{"formula": "Na5LiSi2O7", "sg": "P1, triclinic", "xc": "DFT-HSE06", "calculated least direct gap [eV]": 5.04}